| Compound | Symmetry | Case | Method | Specific surface energy [J/m2] |
|---|---|---|---|---|
| (0 0 1) Sr8Ca surface | I4/mmm | slab thickness = 11.8 Å | r2SCAN | 0.38 |
| (1 0 0) Ca2Pd2Au3 surface | C2/m | slab thickness = 13.4 Å | r2SCAN | 0.93 |